monoclinic ZnSnAsP (Cc)
functional: HSE
remark: doubtful: it includes the strain energy of another functional's geometry
energy of mixing from ZnSnAs2 and ZnSnP2 in the I-42d structure: 2.675 meV/atom